Crystal; Case; Theory; Remark; Energy of the reaction-path starting point relative to the neutral dangling bond and H2S at infinite separation [eV]; Energy of the transition state with respect to the neutral dangling bond plus free H2S [eV]; Final-state energy relative to the isolated neutral dangling bond and gas-phase H2S [eV]
SiO2 on strained Si0.75Ge0.25(001), lattice-matched in-plane to Si; Si dangling bond (backed by two Si and one Ge, a model of the Pb1 centre) near the interface, 1.0 Å into the Si0.75Ge0.25 from interface 1, total charge 0, reaction: Si• + H2S → Si-SH + H; HSE06 hybrid DFT; "one path at one site in one model; the bonds that change differ from those named; an end point may not be fully relaxed; not checked against measurements"; 0.35; 1.98; 1.83